Simulation summary

| crystal | space group | system | method | result |
|---|---|---|---|---|
| Mn2Fe2CoNi3 | P4mm | at 5 GPa | SevenNet-0 (machine-learned potential) | volume per atom 11 A^3/atom |
| Al₁₁Mn₄Zn | No. 99 | - | PBE | lattice parameter along the a axis 3.803 Å; length of lattice vector c 15.66 Å |
| Al₅CuMoW | No. 123 | - | PW91 | formation energy -0.2 eV/atom |
| Ag₂MnO₈V₃ | No. 159 | - | PBE+U | formation energy -1.9 eV/atom |
| CdCoO₃ | No. 15 | - | PBE | magnetic moment 0.2 μB/atom |
| Cu₂NbZr | No. 38 | - | PET-OMat-S (machine-learned potential) | volume per atom 16 A^3/atom |
| GeW | No. 198 | keeping the RuGe lattice | MACE-MPA-0 (machine-learned potential) | ω_max(Γ) of the simulation cell 279.7 cm⁻¹ |
| Cu₃Ni₃TiW | No. 25 | - | PET-OMat-S (machine-learned potential) | volume per atom 13 A^3/atom |
| BiMn₂SbYb | No. 156 | - | MACE-MPA-0 (machine-learned potential) | softest optical mode frequency at q = 0 (negative if unstable) 54.15 cm⁻¹ |
| HfO₆Sr₂Zr | No. 38 | P = 4 GPa | GW (G0W0@PBE) | theoretical Eg (direct) 5.471 eV |
| ordered GaTe₀.₅S₀.₅ | No. 123 | P = 1 GPa | PBEsol | density of electronic states g(E) within roughly 0.2 eV on either side of the Fermi level 0.311 states/eV per atom; average electron speed at the Fermi level 9.569 10⁵ m/s |
| Mo2S3Te | Imm2 | - | MACE-MPA-0+D3(BJ) (machine-learned potential) | volume per atom 19 A^3/atom |